r2SCAN ΔSCF on r2SCAN+rVV10 geometries predicts that a surface O atom (bonded to Si, and to Al of the adsorbate; 0.3 Å below the adsorbate-free surface's top heavy atom) beside the adsorbed product of the step O-SiMe3* + AlMe3 → O-AlMe2* + SiMe4 (earlier: SiMe3(NMe2) binds at O-H and loses NMe2 as HNMe2) on α-cristobalite SiO2(101) with 4.9 single silanols per nm² (coverage 0.61 per nm²) (remark: its lab check passed, but had no case like this; the product may have lower forms) has a core-level O 1s binding energy (from the vacuum level of the adsorbate-free surface, calibrated to one measured line) of 536.63 eV, a core-level O 1s binding-energy shift (relative to the substrate's own line) of -1.34 eV, an initial-state part of the O 1s shift (relative to the substrate's own line) of -1.19 eV and a final-state (screening) part of the O 1s shift (relative to the substrate's own line) of -0.15 eV. RPBE ΔSCF on r2SCAN+rVV10 geometries gives an O atom (bonded to C; one of 6 alike) of intact adsorbed dicobalt hexacarbonyl tert-butylacetylene on Ir(111), with a quarter layer of O in fcc hollows (2×2) (coverage 0.98 per nm²) (remark: its lab check passed, but had no case like this; at best metastable, as a reacted form is lower; a charge-transfer final state, so the main line may lie higher) a core-level O 1s binding energy (from the Fermi level, calibrated to one measured line) of 533.15 eV. r2SCAN ΔSCF on r2SCAN+rVV10 geometries predicts that an O atom (bonded to C and Ta; one of 5 alike) of gaseous pentamethoxotantalum (Ta(OMe)5) (free molecule) (remark: its lab check passed, but lacked some of these elements) has a core-level O 1s binding energy (from the vacuum level, calibrated to one measured line) of 536.99 eV, a core-level O 1s binding-energy shift (relative to O bonded to 2 H in gaseous H2O) of -2.91 eV, an initial-state part of the O 1s shift (relative to O bonded to 2 H in gaseous H2O) of -0.42 eV and a final-state (screening) part of the O 1s shift (relative to O bonded to 2 H in gaseous H2O) of -2.49 eV. HSE06 ΔSCF on r2SCAN+rVV10 geometries predicts that an O atom (in C2HF3O2; bonded to H and C) of reacted CF3COOH (inserted into a surface Si-Si bond) on Si(100)-(2×1), with one OH and one H on each dimer, and every OH on the same side of the row (coverage 0.85 per nm²) (remark: other products may be lower) has a core-level O 1s binding energy (from the vacuum level of the adsorbate-free surface, calibrated to one measured line) of 537.74 eV. PBEsol ΔSCF on r2SCAN+rVV10 geometries gives an O atom (in ClMoO2; bonded to Mo) of reacted MoO2Cl2 (split into ClMoO2 (on Hf and O) and Cl (on Hf)) on clean (001)-oriented monoclinic HfO2 surface (adsorbed at an areal density of 0.95/nm²) (remark: its lab check passed, but had no case like this; the surface is metastable, as it has a lower form; other products may be lower) a core-level O 1s binding energy (from the vacuum level of the adsorbate-free surface, calibrated to one measured line) of 536.47 eV and a core-level O 1s binding-energy shift (relative to the substrate's own line) of 0.29 eV. r2SCAN ΔSCF on r2SCAN+rVV10 geometries gives a surface O atom (bonded to Zr, and to Zr of the adsorbate; 0.3 Å above the adsorbate-free surface's top heavy atom) beside the adsorbed product of the step (O)2Zr(C5H5)(NMe2)* + H2O → (O)2Zr(C5H5)(OH)* + HNMe2 (earlier: ZrCp(NMe2)3 binds at O-H and loses NMe2 as HNMe2, then the grafted group loses NMe2 as HNMe2 to another O-H) on hydroxylated monoclinic ZrO2 (-111) facet with 4.5 μ-OH groups per nm² (adsorbed at an areal density of 0.75/nm²) (remark: its lab check passed, but had no case like this; the product may have lower forms) a core-level O 1s binding energy (from the vacuum level of the adsorbate-free surface, calibrated to one measured line) of 534.00 eV, a core-level O 1s binding-energy shift (relative to the substrate's own line) of -0.67 eV, an initial-state part of the O 1s shift (relative to the substrate's own line) of -0.61 eV and a final-state (screening) part of the O 1s shift (relative to the substrate's own line) of -0.06 eV. HSE06 ΔSCF on r2SCAN+rVV10 geometries gives an O atom (bonded to H and O; donating an H bond to N) of intact adsorbed H2O2 on bare (10-10) face of AlN (adsorbed at an areal density of 1.08/nm²) (remark: its lab check passed, but had no case like this; at best metastable, as a reacted form is lower; less sure, as electrons probably drifted into a level that the hole pulls down) a core-level O 1s binding energy (from the vacuum level of the adsorbate-free surface, calibrated to one measured line) of 537.64 eV. HSE06 ΔSCF on r2SCAN+rVV10 geometries gives an O atom (bonded to C and Hf) of intact adsorbed Hf(OMe)4 on hydroxyl-terminated α-Al2O3(0001) at a bridging OH coverage of 15.3 nm⁻² (adsorbed at an areal density of 0.73/nm²) (remark: its lab check passed, but had no case like this) a core-level O 1s binding energy (from the vacuum level of the adsorbate-free surface, calibrated to one measured line) of 534.42 eV and a core-level O 1s binding-energy shift (relative to the substrate's own line) of 0.27 eV. RPBE ΔSCF on r2SCAN+rVV10 geometries gives an O atom (bonded to C; one of 2 alike) of intact adsorbed CoCp(CO)2 on pristine NiSi(010) in the Pnma setting with b as the smallest lattice parameter (adsorbed at an areal density of 0.89/nm²) (remark: its lab check passed, but had no case like this; the thin slab distorts; the surface is metastable, as it has a lower form; partly dissociated, with a bond stretched by over 18%; a bond of the surface opens) a core-level O 1s binding energy (from the Fermi level, calibrated to one measured line) of 531.37 eV. r2SCAN ΔSCF on r2SCAN+rVV10 geometries gives an O atom (bonded to C; one of 4 alike) of intact adsorbed Cr(CO)6 on bare NiAl(110) (coverage 1.08 per nm²) (remark: its lab check passed, but had no case like this; at best metastable, as a reacted form is lower; a charge-transfer final state, so the main line may lie higher) a core-level O 1s binding energy (from the Fermi level, calibrated to one measured line) of 533.09 eV. PBEsol ΔSCF on r2SCAN+rVV10 geometries gives a surface O atom (bonded to 3 La, and to Hf of the adsorbate; 0.9 Å below the adsorbate-free surface's top heavy atom) beside the adsorbed product of the step O-H* + HfCl4 → O-HfCl3* + HCl on hydroxylated hexagonal La2O3(0001) surface at a coverage of 10.0 OH nm⁻² (adsorbed at an areal density of 0.83/nm²) (remark: its lab check passed, but had no case like this; one of several forms of this termination; the surface is metastable, as it has a lower form; the product may have lower forms; a little less sure, as it converged slowly) a core-level O 1s binding energy (from the vacuum level of the adsorbate-free surface, calibrated to one measured line) of 533.26 eV. LAK ΔSCF on r2SCAN geometries gives the mean line of the regular O atoms 3 to 5.5 Å from the metal in the monoclinic HfO2(010) in a stack of W(110)/m-HfO2(010)/W(110) MIM structure with 5.6 added oxygen atoms per nm² (remark: one small model of the interface; the oxide's binding energies are probably too high) a core-level O 1s binding energy (from the Fermi level, calibrated to one measured line) of 531.03 eV.